Computed values

An H atom (neighbours Ga at 1.59 Å (which has 3 O), Zn at 2.02 Å (4 O); nearest O at 2.46 and 2.69 Å) at an O vacancy holding one H (charge 0; as H on metal; the missing O was bonded to 2 In, 1 Ga and 1 Zn; nearest metals Zn at 2.0 Å, Ga at 2.2 Å, In at 2.6 Å, In at 2.9 Å and Ga at 3.2 Å) in reduced-density amorphous InGaZnO₄ (ρ = 4.75 g cm⁻³) was studied in r²SCAN (remark: a learned potential made the glass; this form is never the stable one in HSE06), where its N_s↑ − N_s↓ in the atom's PAW sphere equals 0.003 electrons.

Within transition-state theory on r2SCAN+rVV10, the reaction O-H* + CoCp(CO)2 → O-Co(CO)2* + CpH (CoCp(CO)2 = dicarbonyl(cyclopentadienyl)cobalt) on amorphous SiO2 with 4.1 OH per nm² (1.45 nm² cell, gas at 10 Pa) (remark: this method missed its lab check on sticking probabilities; a lower path may exist; one patch of a glass that a learned potential made; other bonds change too; the slab has a lower form) is found to have a base-10 logarithm of the per-site net rate in s⁻¹ at 150 °C, assuming no competing reactions of -13.7, a base-10 logarithm of the per-site net rate in s⁻¹ at 250 °C, assuming no competing reactions of -11.1, a base-10 logarithm of the per-site net rate in s⁻¹ at 350 °C, assuming no competing reactions of -9.4 and a base-10 logarithm of the per-site net rate in s⁻¹ at 450 °C, assuming no competing reactions of -8.1.